Task: estimate the r2SCAN+rVV10 result for the reaction O-H* + SiF4 → O-SiF3* + HF (first ligand exchange) on α-cristobalite SiO2(101) with 4.9 single silanols per nm² (1.63 nm² cell).
Answer: position of the slab's highest filled level on the vacuum scale prior to the reaction step -8.31 eV, vacuum-referenced LUMO level of the slab prior to the reaction -1.59 eV and change in the supercell dipole moment along the outward surface normal from the pre-reaction surface to the TS -0.59 e Å